Formula; Space group; Theory; Density [g/cm³]; Mean distance to the nearest neighbour [Å]; Lattice constant a [Å]; Mean distance from the Ge site to its 2 nearest neighbours [Å]
CrGe4; Im-3m; r²SCAN; 6.173; 2.464; 5.691; 2.464